formula, symmetry, method, remark, bulk modulus [GPa], lab value
Mn₄PtNi intermetallic, Cmmm, PBEsol, doubtful, 165, -
Ca3Sn2GeTe6, P1, PBEsol, -, 38, -
In3Ga3N4As2, P3m1, PET-MAD-S 1.6+D3(BJ) (machine-learned potential), -, 112, -
BN, F-43m, PBEsol, -, 387, bulk modulus 369 GPa (cubic)
NbWMo₂ intermetallic, P4/mmm, MACE-MPA-0 (machine-learned potential), -, 299, -
Li₂BiSbTe₄, P2/m, SevenNet-0 (machine-learned potential), -, 32, -
hafnium zirconium oxide (Hf₃ZrO), Pm3̄m, vdW-DF3-opt1, -, 148, -
scheelite hafnium germanate, -, PET-OMAD-S (machine-learned potential), -, 228, bulk modulus 242 GPa